An O atom (neighbours Ga at 1.83 Å (which has 4 O), Zn at 1.95 Å (4 O), In at 2.06 Å (5 O); 2.53 Å from the defect) at an O vacancy (charge 0; the missing O was bonded to 1 In and 2 Zn; nearest metals Zn at 1.9 Å, In at 1.9 Å, Zn at 2.3 Å, Ga at 2.8 Å and Ga at 3.0 Å) in InGaZnO4 in the amorphous phase was studied in r2SCAN with a full core hole (remark: such values missed their lab check; a learned potential made the glass), where its O K-edge XANES onset shift (same atom, with defect minus without) equals -0.18 eV and its defect-induced shift of the same atom's O K-edge absorption centroid equals -0.12 eV.